Calculated properties

[r²SCAN] Cu₇Al [Fm3̄m]: interband ε2 (0.5 eV) = 86, interband ε2 (0.75 eV) = 31, interband ε2 (1 eV) = 12, interband ε2 (1.25 eV) = 7.4, interband ε2 (1.5 eV) = 5.3, interband ε2 (2 eV) = 6.0
[r²SCAN] Pt2GaBi [P21/m]: interband ε2 (0.5 eV) = 75, interband ε2 (0.75 eV) = 48, interband ε2 (1 eV) = 40, interband ε2 (1.25 eV) = 39, interband ε2 (1.5 eV) = 32, interband ε2 (2 eV) = 17
[r²SCAN] LaNiAuSn2 [P4/nmm]: interband ε2 (0.5 eV) = 39, interband ε2 (0.75 eV) = 35, interband ε2 (1 eV) = 24, interband ε2 (1.25 eV) = 17, interband ε2 (1.5 eV) = 17, interband ε2 (2 eV) = 16
[r²SCAN] Ca₃MgPd₄ [P4/mmm]: interband ε2 (0.5 eV) = 44, interband ε2 (0.75 eV) = 52, interband ε2 (1 eV) = 39, interband ε2 (1.25 eV) = 16, interband ε2 (1.5 eV) = 9.6, interband ε2 (2 eV) = 7.3
[r²SCAN] NiTeSe₃ [C2/m]: interband ε2 (0.5 eV) = 45, interband ε2 (0.75 eV) = 44, interband ε2 (1 eV) = 33, interband ε2 (1.25 eV) = 30, interband ε2 (1.5 eV) = 27, interband ε2 (2 eV) = 18
[r²SCAN] YMgGa6 [P4/mmm]: interband ε2 (3 eV) = 11, interband ε2 (5 eV) = 5.0
[r²SCAN] HfTiPd4 [C2/m]: interband ε2 (3 eV) = 20, interband ε2 (5 eV) = 11
[r²SCAN] CaCu₅In₂ [Immm]: interband ε2 (0.5 eV) = 91, interband ε2 (0.75 eV) = 68, interband ε2 (1 eV) = 50, interband ε2 (1.25 eV) = 26, interband ε2 (1.5 eV) = 16, interband ε2 (2 eV) = 9.6
[r²SCAN] Ca₂Pt₂O₇ [Fd3̄m]: interband ε2 (3 eV) = 2.8, interband ε2 (5 eV) = 6.5
[r²SCAN] SrAg₂P₂ [I4/mmm]: interband ε2 (3 eV) = 7.8, interband ε2 (5 eV) = 9.3
[r²SCAN] YSc₂InC [P4/mmm]: interband ε2 (0.5 eV) = 23, interband ε2 (0.75 eV) = 17, interband ε2 (1 eV) = 15, interband ε2 (1.25 eV) = 14, interband ε2 (1.5 eV) = 14, interband ε2 (2 eV) = 16
[r²SCAN] BaSr₂Ag₃ [P4/mmm]: interband ε2 (0.5 eV) = 27, interband ε2 (0.75 eV) = 7.4, interband ε2 (1 eV) = 5.2, interband ε2 (1.25 eV) = 5.3, interband ε2 (1.5 eV) = 4.1, interband ε2 (2 eV) = 8.3
[r²SCAN] C15 HoAl₂: interband ε2 (0.5 eV) = 55, interband ε2 (0.75 eV) = 34, interband ε2 (1 eV) = 27, interband ε2 (1.25 eV) = 25, interband ε2 (1.5 eV) = 31, interband ε2 (2 eV) = 38
[r2SCAN+rVV10] SrBi₂Sb [P4/mmm]: interband ε2 (3 eV) = 6.5, interband ε2 (5 eV) = 4.3
[r²SCAN] Ti₁₀CSb₆ [P3̄1m]: interband ε2 (0.5 eV) = 62, interband ε2 (0.75 eV) = 47, interband ε2 (1 eV) = 36, interband ε2 (1.25 eV) = 31, interband ε2 (1.5 eV) = 22, interband ε2 (2 eV) = 17
[r²SCAN] LaMgB [Cmcm]: interband ε2 (3 eV) = 8.1, interband ε2 (5 eV) = 5.5
[r²SCAN] LaHf₂Rh₂ [I4/mmm]: interband ε2 (3 eV) = 15, interband ε2 (5 eV) = 11
[r²SCAN] NiCuZnGa [F4̄3m]: interband ε2 (0.5 eV) = 8.8, interband ε2 (0.75 eV) = 3.4, interband ε2 (1 eV) = 2.5, interband ε2 (1.25 eV) = 1.7, interband ε2 (1.5 eV) = 2.5, interband ε2 (2 eV) = 5.4
[r²SCAN] Sc₃SbN₂ [P6₃/mmc]: interband ε2 (0.5 eV) = 24, interband ε2 (0.75 eV) = 33, interband ε2 (1 eV) = 38, interband ε2 (1.25 eV) = 33, interband ε2 (1.5 eV) = 17, interband ε2 (2 eV) = 9.1
[r²SCAN] Heusler Ni₂MnGe [Fm3̄m]: interband ε2 (0.5 eV) = 22, interband ε2 (0.75 eV) = 12, interband ε2 (1 eV) = 9.3, interband ε2 (1.25 eV) = 9.7, interband ε2 (1.5 eV) = 8.2, interband ε2 (2 eV) = 14
[r²SCAN] Y₄AlSeS₂ [P2/m]: interband ε2 (3 eV) = 6.3, interband ε2 (5 eV) = 5.4
[r2SCAN+rVV10] Y₅Ge₂Bi₂ [Cmce]: interband ε2 (3 eV) = 10, interband ε2 (5 eV) = 10
[r²SCAN] Pt₈Cu₂Ga [C2/m]: interband ε2 (3 eV) = 13, interband ε2 (5 eV) = 5.6
[r²SCAN] Ba₃MgIn [Cmcm]: interband ε2 (0.5 eV) = 51, interband ε2 (0.75 eV) = 39, interband ε2 (1 eV) = 30, interband ε2 (1.25 eV) = 20, interband ε2 (1.5 eV) = 15, interband ε2 (2 eV) = 12